Relaxed structures from a DFT study of Ga on Sb's site next to Te on Sb's site in GaSb (F-43m)

They can include metastable forms and reference structures, such as a clean host or a free molecule. Learned potentials proposed many of the starting structures, and made any amorphous part.

A periodic cell (Ga129Sb126Te, charge -1), relaxed in HSE06:
256
Lattice="-12.2812 12.2812 12.2812 12.2812 -12.2812 12.2812 12.2812 12.2812 -12.2812" pbc="T T T"
Ga 9.208 9.205 -9.207
Ga 12.28 12.279 -9.214
Sb 16.864 7.67 -7.671
Sb 7.674 10.745 -7.674
Sb 13.812 10.743 -7.675
Ga 9.206 6.139 -6.138
Ga 6.135 9.217 -6.132
Ga 12.274 9.205 -6.141
Ga 9.212 12.282 -6.144
Sb 4.604 4.607 -4.605
Sb 16.883 4.602 -4.602
Sb 7.672 7.676 -4.603
Sb 13.813 7.678 -4.6
Sb 4.601 10.749 -4.595
Sb 10.743 10.745 -4.605
Sb 7.676 13.815 -4.611
Ga 9.208 3.073 -3.073
Ga 21.491 3.067 -3.068
Ga 6.133 6.146 -3.064
Ga 12.274 6.138 -3.071
Ga 18.417 6.136 -3.069
Ga 9.204 9.214 -3.066
Ga 15.348 9.21 -3.068
Ga 6.136 12.299 -3.063
Ga 12.278 12.28 -3.071
Ga 9.212 15.347 -3.077
Ga 3.074 15.356 -3.057
Sb 4.602 1.538 -1.534
Sb 7.674 4.606 -1.535
Sb 13.814 4.603 -1.538
Sb 4.601 7.683 -1.534
Sb 10.742 7.675 -1.534
Sb 7.664 10.744 -1.533
Sb 1.562 10.762 -1.518
Sb 4.562 13.778 -1.521
Sb 10.742 13.815 -1.533
Sb 1.533 23.023 -1.533
Ga 6.169 15.296 -0.068
Ga 3.014 18.451 -0.068
Ga 3.065 0.004 -0.003
Ga 9.212 0.004 -0.002
Ga 15.349 -0.001 -0.001
Ga -0.001 3.075 0
Ga 6.137 3.075 0.002
Ga 12.28 3.068 -0.001
Ga 18.419 3.067 -0.002
Ga 9.21 6.138 0.004
Ga 15.348 6.139 -0.002
Ga 3.063 6.154 0.005
Ga 6.13 9.214 0.018
Ga 12.275 9.213 0
Ga 9.196 12.283 -0.002
Ga 0.001 21.477 -0.002
Ga 2.948 12.378 0.124
Ga 0.097 15.23 0.123
Sb 4.602 -1.531 1.535
Sb 10.747 -1.534 1.534
Sb 16.883 -1.534 1.536
Sb 1.532 1.537 1.535
Sb 7.675 1.537 1.535
Sb 13.814 1.533 1.535
Sb 19.957 1.533 1.535
Sb -1.534 4.611 1.535
Sb 4.602 4.611 1.535
Sb 10.747 4.602 1.536
Sb 16.884 4.603 1.534
Sb 1.533 7.695 1.534
Sb 7.676 7.671 1.535
Sb 13.813 7.677 1.535
Sb 10.737 10.749 1.536
Sb 4.582 10.757 1.508
Ga 1.513 13.794 1.486
Te 4.601 16.883 1.541
Sb -1.533 23.018 1.536
Sb -1.506 10.775 1.566
Sb 7.658 13.807 1.556
Sb 1.525 19.94 1.556
Ga 0.128 12.409 2.958
Ga 2.868 15.149 3.001
Ga 9.214 -3.066 3.075
Ga 15.35 -3.069 3.075
Ga 6.14 0.003 3.071
Ga 12.281 0 3.075
Ga 18.42 0 3.072
Ga 3.067 3.075 3.069
Ga 9.212 3.07 3.075
Ga 15.349 3.069 3.072
Ga 6.139 6.143 3.076
Ga 12.281 6.139 3.072
Ga 0.004 6.154 3.065
Ga 3.07 9.237 3.077
Ga 9.205 9.208 3.074
Ga 6.099 12.261 3.08
Ga 12.279 12.281 3.067
Ga 9.212 15.346 3.063
Ga -3.045 15.351 3.078
Ga -0.021 18.38 3.08
Ga 3.064 21.494 3.063
Sb 10.746 -4.607 4.606
Sb 16.886 -4.605 4.609
Sb 7.674 -1.535 4.606
Sb 13.815 -1.534 4.611
Sb -1.534 1.535 4.602
Sb 4.6 1.536 4.603
Sb 10.746 1.535 4.611
Sb 16.883 1.533 4.608
Sb 1.533 4.611 4.604
Sb 7.676 4.605 4.608
Sb 13.814 4.603 4.608
Sb -1.533 7.685 4.602
Sb 4.6 7.679 4.603
Sb 10.745 7.674 4.606
Sb -4.596 10.748 4.602
Sb 7.669 10.745 4.604
Sb 1.505 10.765 4.584
Sb -1.517 13.786 4.584
Sb 4.592 13.837 4.597
Sb 10.743 13.813 4.606
Sb -4.602 16.882 4.603
Sb 1.555 16.873 4.597
Sb 7.67 16.865 4.61
Sb -1.537 19.951 4.604
Ga 15.348 -6.141 6.14
Ga 6.141 -3.077 6.137
Ga 12.277 -3.069 6.147
Ga 3.069 -0.003 6.139
Ga 9.212 -0.004 6.147
Ga 0.001 3.071 6.138
Ga 6.139 3.067 6.14
Ga 18.423 3.072 6.136
Ga -3.064 6.146 6.13
Ga 3.074 6.142 6.141
Ga 9.216 6.135 6.148
Ga 15.353 6.143 6.136
Ga 0.017 9.219 6.131
Ga 6.138 9.206 6.143
Ga 12.281 9.213 6.137
Ga -3.063 12.298 6.131
Ga 3.065 12.269 6.116
Ga 9.205 12.275 6.141
Ga -0.013 15.347 6.116
Ga 6.124 15.33 6.149
Ga -6.139 15.355 6.141
Ga 3.048 18.405 6.149
Ga 15.347 0.004 6.153
Ga 12.285 3.066 6.153
Sb 7.673 -4.608 7.678
Sb 13.815 -4.609 7.673
Sb 4.604 -1.54 7.673
Sb 10.749 -1.531 7.683
Sb 1.534 1.534 7.676
Sb 7.672 1.535 7.673
Sb 13.812 1.532 7.693
Sb -1.536 4.608 7.674
Sb 4.606 4.604 7.676
Sb 10.748 4.602 7.686
Sb 16.882 4.601 7.67
Sb -4.601 7.68 7.668
Sb 1.535 7.674 7.676
Sb 7.676 7.672 7.678
Sb 13.815 7.677 7.67
Sb -7.674 10.746 7.674
Sb -1.534 10.747 7.666
Sb 4.601 10.747 7.671
Sb 10.744 10.743 7.676
Sb -4.608 13.816 7.676
Sb 1.532 13.814 7.659
Sb 7.678 13.813 7.681
Sb -1.534 16.883 7.671
Ga 15.347 -9.205 9.212
Ga 12.274 -6.135 9.21
Ga 9.211 -3.069 9.212
Ga 15.332 -3.064 9.219
Ga 6.146 -0.007 9.21
Ga 12.276 -0.005 9.245
Ga 3.075 3.066 9.212
Ga 9.217 3.051 9.219
Ga -6.141 6.141 9.189
Ga 0.006 6.138 9.209
Ga 6.145 6.134 9.217
Ga 12.297 6.137 9.218
Ga -3.065 9.217 9.203
Ga 3.072 9.209 9.208
Ga 9.213 9.204 9.215
Ga 15.346 9.213 9.204
Ga -6.144 12.288 9.209
Ga 0.002 12.283 9.2
Ga 6.137 12.274 9.21
Ga 12.279 12.279 9.21
Ga 3.06 15.341 9.204
Sb 10.747 -10.747 10.749
Sb 7.675 -7.677 10.748
Sb 13.813 -7.67 10.746
Sb 4.604 -4.605 10.747
Sb 1.533 -1.533 10.749
Sb 4.611 1.532 10.746
Sb -4.601 4.62 10.737
Sb 1.538 4.602 10.747
Sb 7.682 4.602 10.747
Sb -7.662 7.681 10.737
Sb -1.531 7.679 10.74
Sb 4.606 7.674 10.746
Sb 10.743 7.664 10.748
Sb 1.534 10.747 10.741
Sb 7.675 10.742 10.747
Sb -4.603 10.751 10.74
Sb -1.535 13.816 10.741
Sb 4.603 13.814 10.743
Sb 10.749 -4.598 10.751
Sb 7.682 -1.532 10.751
Sb 10.761 1.562 10.763
Sb 13.777 4.563 10.759
Ga 9.211 -6.136 12.278
Ga 6.145 -3.07 12.278
Ga 12.276 -3.038 12.279
Ga 3.075 -0.001 12.281
Ga 9.243 -0.005 12.28
Ga 0.003 3.066 12.279
Ga 6.154 3.063 12.286
Ga -3.056 6.139 12.276
Ga 3.075 6.137 12.283
Ga 9.214 6.13 12.3
Ga -6.143 9.226 12.276
Ga 0.004 9.212 12.28
Ga 6.137 9.21 12.285
Ga 9.212 12.275 12.282
Sb 7.677 -4.604 13.816
Sb 4.611 -1.534 13.816
Sb 1.537 1.533 13.816
Sb 7.695 1.533 13.816
Sb -1.531 4.602 13.816
Sb 4.611 4.602 13.816
Sb 10.757 4.582 13.788
Sb -4.595 7.687 13.797
Sb 1.537 7.675 13.816
Sb 7.671 7.676 13.816
Ga 9.212 -9.208 15.347
Ga 6.141 -6.139 15.345
Ga 3.072 -3.068 15.347
Ga 9.225 -3.056 15.331
Ga 6.154 0.004 15.346
Ga 3.074 3.068 15.351
Ga 0.002 6.141 15.352
Ga 6.142 6.14 15.357
Ga -6.096 6.185 15.382
Sb 7.676 -7.674 16.883
Sb 4.607 -4.604 16.883
Sb 1.535 -1.533 16.883
Sb 4.61 1.533 16.885
Sb 1.536 4.601 16.885
Ga 6.145 -3.063 18.411
Ga 3.071 0.002 18.419
Ga -0.003 3.07 18.421
Ga -3.077 6.141 18.418
Sb 1.534 1.535 19.957
Sb -1.54 4.604 19.955

A periodic cell (Ga129Sb126Te, charge -1), relaxed in DD-r2SCAN (6.5% exact exchange):
256
Lattice="-12.2437 12.2437 12.2437 12.2437 -12.2437 12.2437 12.2437 12.2437 -12.2437" pbc="T T T"
Ga 9.18 9.177 -9.18
Ga 12.243 12.242 -9.186
Sb 7.651 10.712 -7.651
Sb 13.77 10.71 -7.652
Sb 16.812 7.647 -7.648
Ga 9.178 6.12 -6.12
Ga 6.116 9.189 -6.114
Ga 12.237 9.177 -6.122
Ga 9.184 12.244 -6.125
Ga 6.123 15.306 -6.126
Sb 4.59 4.593 -4.591
Sb 16.831 4.588 -4.589
Sb 7.649 7.653 -4.589
Sb 13.771 7.654 -4.587
Sb 4.587 10.716 -4.58
Sb 10.71 10.712 -4.591
Sb 7.652 13.773 -4.596
Ga 9.181 3.064 -3.064
Ga 21.425 3.058 -3.059
Ga 6.114 6.128 -3.054
Ga 12.236 6.119 -3.062
Ga 18.36 6.117 -3.06
Ga 9.176 9.186 -3.057
Ga 15.301 9.182 -3.059
Ga 12.241 12.242 -3.062
Ga 6.116 12.261 -3.052
Ga 9.184 15.3 -3.068
Ga 3.065 15.309 -3.047
Sb 4.588 1.534 -1.529
Sb 7.651 4.593 -1.531
Sb 13.772 4.589 -1.533
Sb 4.587 7.66 -1.529
Sb 10.709 7.652 -1.53
Sb 1.556 10.732 -1.51
Sb 7.64 10.712 -1.528
Sb 4.544 13.735 -1.514
Sb 10.709 13.773 -1.529
Sb 1.528 22.953 -1.529
Ga 6.15 15.248 -0.068
Ga 3.004 18.394 -0.068
Ga 3.056 0.004 -0.002
Ga 9.184 0.004 -0.001
Ga 15.302 -0.001 -0.001
Ga -0.002 3.066 0
Ga 6.118 3.066 0.002
Ga 12.242 3.059 -0.001
Ga 18.363 3.058 -0.002
Ga 3.053 6.136 0.005
Ga 9.181 6.12 0.004
Ga 15.301 6.12 -0.002
Ga 6.109 9.189 0.019
Ga 12.238 9.185 0
Ga 9.168 12.245 -0.002
Ga 0.001 21.412 -0.002
Ga 2.932 12.347 0.128
Ga 0.103 15.177 0.128
Sb 4.588 -1.526 1.53
Sb 10.714 -1.529 1.529
Sb 16.832 -1.529 1.532
Sb 1.528 1.533 1.53
Sb 7.652 1.533 1.531
Sb 13.772 1.529 1.531
Sb 19.897 1.528 1.53
Sb -1.53 4.597 1.53
Sb 4.588 4.597 1.531
Sb 10.714 4.589 1.532
Sb 16.832 4.589 1.53
Sb 7.652 7.649 1.53
Sb 1.528 7.672 1.53
Sb 13.771 7.653 1.53
Sb 4.564 10.728 1.503
Sb 10.704 10.716 1.531
Ga 1.509 13.753 1.486
Te 4.584 16.828 1.537
Sb -1.528 22.948 1.531
Sb -1.5 10.745 1.561
Sb 7.635 13.764 1.55
Sb 1.52 19.879 1.55
Ga 0.131 12.376 2.943
Ga 2.855 15.099 2.987
Ga 9.186 -3.057 3.066
Ga 15.304 -3.059 3.066
Ga 6.121 0.003 3.062
Ga 12.243 0 3.066
Ga 18.364 0 3.063
Ga 3.058 3.065 3.06
Ga 9.184 3.06 3.066
Ga 15.303 3.06 3.062
Ga 0.004 6.135 3.056
Ga 6.121 6.125 3.067
Ga 12.243 6.121 3.063
Ga 3.06 9.209 3.068
Ga 9.177 9.18 3.064
Ga 6.079 12.224 3.07
Ga 12.241 12.244 3.058
Ga -3.035 15.305 3.068
Ga 9.184 15.299 3.054
Ga -0.02 18.324 3.07
Ga 3.055 21.428 3.054
Sb 10.713 -4.593 4.592
Sb 16.834 -4.59 4.595
Sb 7.65 -1.53 4.592
Sb 13.773 -1.53 4.597
Sb -1.529 1.531 4.588
Sb 4.587 1.532 4.59
Sb 10.713 1.53 4.597
Sb 16.832 1.529 4.594
Sb 1.528 4.597 4.59
Sb 7.653 4.591 4.595
Sb 13.772 4.589 4.594
Sb -1.528 7.663 4.588
Sb 4.586 7.657 4.588
Sb 10.712 7.651 4.593
Sb -4.582 10.716 4.588
Sb 1.5 10.735 4.567
Sb 7.645 10.713 4.59
Sb -1.509 13.744 4.567
Sb 4.574 13.795 4.58
Sb 10.71 13.771 4.592
Sb -4.588 16.83 4.588
Sb 1.551 16.818 4.58
Sb 7.646 16.813 4.596
Sb -1.531 19.889 4.59
Ga 15.301 -6.122 6.122
Ga 6.122 -3.068 6.118
Ga 12.24 -3.059 6.129
Ga 3.06 -0.003 6.121
Ga 9.184 -0.003 6.129
Ga 15.3 0.004 6.135
Ga 0.002 3.062 6.119
Ga 6.121 3.058 6.122
Ga 12.247 3.057 6.134
Ga -3.054 6.127 6.112
Ga 3.065 6.124 6.122
Ga 9.189 6.117 6.13
Ga 15.306 6.124 6.118
Ga 0.017 9.193 6.111
Ga 6.12 9.178 6.124
Ga 12.244 9.185 6.119
Ga 3.055 12.232 6.097
Ga 9.176 12.238 6.122
Ga -3.051 12.262 6.111
Ga -6.12 15.309 6.122
Ga -0.012 15.3 6.097
Ga 6.103 15.282 6.128
Ga 3.038 18.347 6.128
Sb 16.83 4.587 7.648
Sb -4.587 7.657 7.645
Sb 13.772 7.653 7.647
Sb -1.529 10.715 7.642
Sb 4.587 10.715 7.647
Sb 1.528 13.772 7.636
Sb -1.529 16.831 7.647
Sb 7.649 -4.594 7.654
Sb 13.773 -4.594 7.651
Sb 4.59 -1.535 7.65
Sb 10.717 -1.527 7.66
Sb 1.53 1.53 7.653
Sb 7.65 1.53 7.651
Sb 13.77 1.527 7.669
Sb -1.531 4.594 7.651
Sb 4.592 4.591 7.653
Sb 10.716 4.588 7.664
Sb 7.652 7.649 7.655
Sb 1.53 7.651 7.652
Sb -7.651 10.713 7.651
Sb 10.711 10.711 7.652
Sb -4.593 13.774 7.652
Sb 7.654 13.771 7.657
Ga 15.3 -9.177 9.184
Ga 12.236 -6.115 9.182
Ga 9.183 -3.06 9.185
Ga 15.284 -3.052 9.193
Ga 6.128 -0.007 9.182
Ga 12.239 -0.004 9.217
Ga 9.191 3.041 9.193
Ga 3.066 3.057 9.184
Ga -6.123 6.122 9.161
Ga 0.007 6.119 9.181
Ga 6.127 6.115 9.189
Ga 12.261 6.116 9.192
Ga -3.055 9.189 9.175
Ga 3.063 9.181 9.18
Ga 9.185 9.176 9.187
Ga 15.299 9.184 9.176
Ga 0.001 12.246 9.172
Ga 6.118 12.237 9.181
Ga 12.241 12.242 9.182
Ga -6.125 12.251 9.181
Ga 3.051 15.295 9.176
Sb 10.714 -10.714 10.716
Sb 7.652 -7.653 10.715
Sb 13.771 -7.646 10.714
Sb 4.59 -4.591 10.715
Sb 10.716 -4.584 10.719
Sb 1.529 -1.529 10.716
Sb 7.659 -1.527 10.719
Sb 4.597 1.528 10.714
Sb 10.731 1.557 10.734
Sb 13.734 4.545 10.73
Sb -4.588 4.605 10.704
Sb 1.533 4.588 10.714
Sb 7.659 4.588 10.715
Sb 10.711 7.641 10.715
Sb -7.639 7.657 10.704
Sb -1.526 7.655 10.708
Sb 4.592 7.651 10.713
Sb -4.589 10.718 10.708
Sb 1.53 10.714 10.708
Sb 7.651 10.71 10.714
Sb -1.53 13.774 10.708
Sb 4.588 13.772 10.711
Ga 9.183 -6.117 12.241
Ga 6.126 -3.06 12.241
Ga 12.238 -3.028 12.243
Ga 3.065 -0.001 12.243
Ga 9.215 -0.005 12.243
Ga 0.003 3.057 12.241
Ga 6.135 3.054 12.249
Ga -3.047 6.12 12.239
Ga 3.066 6.119 12.246
Ga -6.124 9.197 12.239
Ga 0.004 9.184 12.242
Ga 6.119 9.182 12.248
Ga 9.184 12.238 12.244
Ga 9.188 6.11 12.263
Sb 10.727 4.565 13.746
Sb 7.654 -4.589 13.775
Sb 4.597 -1.529 13.774
Sb 1.532 1.529 13.774
Sb 7.671 1.529 13.774
Sb -1.527 4.588 13.774
Sb 4.597 4.588 13.774
Sb -4.581 7.663 13.755
Sb 1.532 7.652 13.774
Sb 7.648 7.652 13.774
Ga 9.184 -9.18 15.3
Ga 6.123 -6.12 15.298
Ga 3.063 -3.059 15.301
Ga 9.198 -3.045 15.284
Ga 6.135 0.005 15.3
Ga 3.065 3.059 15.304
Ga 0.002 6.122 15.306
Ga 6.124 6.121 15.31
Ga -6.079 6.166 15.335
Sb 7.653 -7.651 16.832
Sb 4.593 -4.59 16.832
Sb 1.53 -1.529 16.832
Sb 4.596 1.529 16.834
Sb 1.531 4.588 16.834
Ga 6.127 -3.054 18.355
Ga 3.061 0.002 18.363
Ga -0.003 3.061 18.365
Ga -3.068 6.122 18.362
Sb 1.529 1.53 19.896
Sb -1.536 4.591 19.894

A periodic cell (Ga129Sb126Te, charge -1), relaxed in r2SCAN:
256
Lattice="-12.2643 12.2643 12.2643 12.2643 -12.2643 12.2643 12.2643 12.2643 -12.2643" pbc="T T T"
Ga 9.195 9.193 -9.195
Ga 12.263 12.263 -9.201
Sb 16.84 7.66 -7.66
Sb 7.663 10.73 -7.664
Sb 13.793 10.729 -7.664
Ga 9.193 6.131 -6.13
Ga 6.126 9.205 -6.124
Ga 12.258 9.192 -6.132
Ga 9.199 12.265 -6.135
Sb 4.598 4.601 -4.599
Sb 16.859 4.596 -4.597
Sb 7.661 7.666 -4.597
Sb 13.794 7.667 -4.595
Sb 4.595 10.735 -4.587
Sb 10.728 10.73 -4.599
Sb 7.665 13.796 -4.604
Ga 9.196 3.069 -3.069
Ga 21.461 3.063 -3.064
Ga 6.125 6.138 -3.06
Ga 12.257 6.129 -3.068
Ga 18.391 6.127 -3.066
Ga 9.191 9.201 -3.062
Ga 15.327 9.197 -3.064
Ga 6.126 12.282 -3.056
Ga 12.262 12.263 -3.067
Ga 3.07 15.335 -3.052
Ga 9.199 15.326 -3.073
Sb 4.596 1.537 -1.532
Sb 7.664 4.6 -1.533
Sb 13.795 4.597 -1.536
Sb 4.595 7.673 -1.531
Sb 10.727 7.665 -1.532
Sb 7.653 10.73 -1.531
Sb 1.559 10.751 -1.512
Sb 4.551 13.758 -1.516
Sb 10.727 13.796 -1.531
Sb 1.531 22.992 -1.531
Ga 6.16 15.274 -0.068
Ga 3.009 18.425 -0.068
Ga 3.061 0.004 -0.002
Ga 9.199 0.004 -0.001
Ga 15.328 -0.001 -0.001
Ga -0.002 3.071 0
Ga 6.129 3.071 0.002
Ga 12.263 3.064 -0.001
Ga 18.394 3.063 -0.002
Ga 3.058 6.146 0.005
Ga 9.197 6.13 0.004
Ga 15.327 6.13 -0.002
Ga 6.119 9.204 0.019
Ga 12.258 9.2 0
Ga 9.183 12.266 -0.002
Ga 0.001 21.448 -0.002
Ga 2.936 12.369 0.13
Ga 0.104 15.201 0.13
Sb 4.596 -1.528 1.533
Sb 10.732 -1.532 1.532
Sb 16.86 -1.532 1.534
Sb 1.53 1.535 1.533
Sb 7.664 1.536 1.533
Sb 13.795 1.531 1.533
Sb 19.93 1.531 1.533
Sb -1.532 4.605 1.533
Sb 4.595 4.605 1.533
Sb 10.732 4.596 1.534
Sb 16.861 4.597 1.532
Sb 1.531 7.685 1.533
Sb 7.664 7.662 1.533
Sb 13.794 7.666 1.533
Sb 4.571 10.747 1.505
Sb 10.722 10.734 1.534
Ga 1.512 13.777 1.489
Te 4.59 16.855 1.54
Sb -1.531 22.987 1.534
Sb -1.501 10.764 1.564
Sb 7.648 13.787 1.554
Sb 1.522 19.913 1.553
Ga 0.132 12.397 2.948
Ga 2.86 15.125 2.99
Ga 9.202 -3.062 3.071
Ga 15.329 -3.065 3.071
Ga 6.132 0.003 3.067
Ga 12.264 0 3.071
Ga 18.395 0 3.068
Ga 3.063 3.07 3.065
Ga 9.199 3.066 3.071
Ga 15.329 3.065 3.067
Ga 0.004 6.146 3.061
Ga 6.131 6.135 3.072
Ga 12.264 6.131 3.068
Ga 3.066 9.225 3.073
Ga 9.192 9.196 3.069
Ga 6.09 12.244 3.076
Ga 12.262 12.264 3.063
Ga -3.04 15.331 3.073
Ga 9.199 15.325 3.059
Ga -0.021 18.354 3.076
Ga 3.06 21.464 3.059
Sb 10.731 -4.6 4.6
Sb 16.863 -4.598 4.603
Sb 7.663 -1.532 4.6
Sb 13.797 -1.532 4.605
Sb -1.532 1.533 4.596
Sb 4.595 1.535 4.598
Sb 10.731 1.533 4.605
Sb 16.86 1.531 4.602
Sb 1.531 4.605 4.598
Sb 7.666 4.599 4.603
Sb 13.795 4.596 4.602
Sb -1.531 7.676 4.596
Sb 4.594 7.67 4.596
Sb 10.73 7.664 4.6
Sb -4.589 10.734 4.596
Sb 7.658 10.731 4.598
Sb 1.502 10.754 4.574
Sb -1.511 13.767 4.574
Sb 4.581 13.818 4.586
Sb 10.728 13.794 4.6
Sb 1.553 16.846 4.586
Sb 7.659 16.841 4.604
Sb -4.595 16.859 4.596
Sb -1.534 19.923 4.598
Ga 15.327 -6.132 6.133
Ga 6.132 -3.073 6.128
Ga 12.26 -3.064 6.139
Ga 3.065 -0.003 6.131
Ga 9.2 -0.003 6.139
Ga 15.326 0.004 6.145
Ga 0.001 3.067 6.13
Ga 6.132 3.063 6.133
Ga 12.268 3.062 6.145
Ga 18.398 3.068 6.128
Ga -3.06 6.138 6.122
Ga 3.07 6.134 6.133
Ga 9.204 6.127 6.141
Ga 15.332 6.134 6.128
Ga 0.017 9.208 6.121
Ga 6.13 9.194 6.134
Ga 12.264 9.2 6.129
Ga -3.056 12.282 6.121
Ga 3.061 12.253 6.107
Ga 9.192 12.258 6.132
Ga -6.131 15.335 6.133
Ga -0.012 15.325 6.107
Ga 6.113 15.308 6.138
Ga 3.043 18.378 6.138
Sb 1.53 13.795 7.648
Sb 7.662 -4.601 7.668
Sb 13.797 -4.601 7.664
Sb 4.598 -1.538 7.663
Sb 10.735 -1.529 7.673
Sb 1.532 1.533 7.666
Sb 7.663 1.533 7.664
Sb 13.793 1.529 7.683
Sb -1.534 4.602 7.664
Sb 4.6 4.599 7.666
Sb 10.734 4.595 7.677
Sb 16.858 4.594 7.661
Sb -4.595 7.67 7.658
Sb 1.532 7.665 7.665
Sb 7.665 7.662 7.668
Sb 13.795 7.665 7.661
Sb -7.663 10.731 7.664
Sb -1.532 10.733 7.655
Sb 4.594 10.733 7.66
Sb 10.729 10.729 7.665
Sb -4.6 13.797 7.665
Sb 7.666 13.794 7.669
Sb -1.532 16.859 7.66
Ga 15.326 -9.193 9.199
Ga 12.257 -6.126 9.198
Ga 9.199 -3.065 9.2
Ga 15.31 -3.057 9.209
Ga 6.138 -0.007 9.198
Ga 12.259 -0.004 9.233
Ga 9.206 3.047 9.209
Ga 3.071 3.062 9.199
Ga -6.133 6.132 9.177
Ga 0.007 6.13 9.197
Ga 6.137 6.125 9.205
Ga 12.281 6.127 9.208
Ga -3.061 9.204 9.19
Ga 3.068 9.197 9.195
Ga 9.201 9.192 9.203
Ga 15.325 9.2 9.191
Ga -6.135 12.272 9.196
Ga 0.001 12.266 9.187
Ga 6.129 12.258 9.197
Ga 12.262 12.262 9.198
Ga 3.056 15.321 9.191
Sb 10.732 -10.732 10.734
Sb 7.665 -7.666 10.733
Sb 13.794 -7.659 10.732
Sb 4.598 -4.599 10.733
Sb 10.734 -4.591 10.737
Sb 1.531 -1.531 10.734
Sb 7.672 -1.529 10.737
Sb 4.605 1.531 10.732
Sb -4.595 4.613 10.722
Sb 1.536 4.596 10.732
Sb 7.672 4.595 10.733
Sb 13.757 4.552 10.749
Sb -7.652 7.67 10.722
Sb -1.529 7.668 10.726
Sb 4.6 7.664 10.731
Sb 10.729 7.653 10.733
Sb -4.597 10.736 10.726
Sb 1.532 10.732 10.726
Sb 7.664 10.728 10.732
Sb -1.533 13.797 10.726
Sb 4.596 13.796 10.729
Sb 10.75 1.56 10.753
Ga 9.198 -6.127 12.261
Ga 6.137 -3.065 12.261
Ga 12.259 -3.033 12.263
Ga 3.07 -0.001 12.264
Ga 9.23 -0.005 12.263
Ga 0.003 3.062 12.262
Ga 6.145 3.059 12.269
Ga -3.052 6.13 12.259
Ga 3.071 6.129 12.267
Ga 9.204 6.12 12.284
Ga -6.135 9.213 12.259
Ga 0.004 9.2 12.263
Ga 6.13 9.197 12.268
Ga 9.2 12.259 12.265
Sb 7.668 -4.596 13.798
Sb 4.604 -1.532 13.797
Sb 1.535 1.531 13.797
Sb 7.684 1.531 13.797
Sb -1.529 4.596 13.797
Sb 4.605 4.596 13.798
Sb 10.746 4.572 13.769
Sb -4.589 7.676 13.778
Sb 1.535 7.665 13.798
Sb 7.661 7.665 13.797
Ga 9.2 -9.196 15.326
Ga 6.133 -6.13 15.324
Ga 3.068 -3.064 15.326
Ga 9.214 -3.05 15.31
Ga 6.145 0.004 15.325
Ga 3.07 3.064 15.33
Ga 0.002 6.132 15.331
Ga 6.134 6.132 15.336
Ga -6.089 6.176 15.361
Sb 7.666 -7.663 16.86
Sb 4.6 -4.598 16.86
Sb 1.533 -1.531 16.86
Sb 4.604 1.532 16.862
Sb 1.534 4.595 16.862
Ga 6.137 -3.059 18.386
Ga 3.067 0.002 18.394
Ga -0.003 3.066 18.396
Ga -3.074 6.133 18.393
Sb 1.532 1.533 19.93
Sb -1.538 4.598 19.928
